RPBE//r2SCAN+rVV10 predicts that the reaction O-H* + SiMe3Cl → O-SiMe2Cl* + CH4 (first ligand exchange) on amorphous SiO2 surface with an OH density of 4.1 nm⁻² (surface supercell of 1.45 nm²) (remark: r2SCAN+rVV10 missed its lab check on barriers; one patch of a glass that a learned potential made) has an activation energy from the adsorbed state of 2.05 eV, an apparent barrier referenced to separated reactants of 2.17 eV, a backward barrier from the adsorbed products of 3.18 eV and an overall kinetic barrier for reaction and desorption (largest cumulative climb between any state and a later one) of 2.17 eV.